Within r²SCAN, CaLa2InC (P4/mmm) is found to have a V/N of 27.7 Å³/atom.
MgNiPdY (F-43m) was studied in r²SCAN, where its V/N equals 17.9 Å³/atom.